According to r2SCAN+rVV10, YSc2In3Se6(10-1) surface in C2/m, No. 12 (outermost layer 2 Se, subsurface Se) has a surface energy of 0.48 J/m².
At the r2SCAN meta-GGA level, the (10-10) surface of YAl2Si2 in P-3m1 (ending in half a plane of Y over AlSi) shows a surface energy of 1.25 J/m².
At the r2SCAN meta-GGA level, the (010) surface of Sr3Hf2O7 in Ccce (ending in O over Sr) shows a surface energy of 0.81 J/m².
According to r2SCAN meta-GGA, D03-ordered Fe3Co(110) surface (outermost layer Fe3Co, subsurface Fe3Co) has a surface energy of 2.60 J/m².